| Crystal | Space group | Theory | Result |
|---|---|---|---|
| Pd9Y2Te | P4/mmm | r2SCAN+D3(BJ)-ATM | density of states within about 0.4 eV of the Fermi level 0.490 states/eV per atom |
| BeHg2Te3 | Cmc21 | MACE-MPA-0 (machine-learned potential) | volume 31.5 Å³/atom |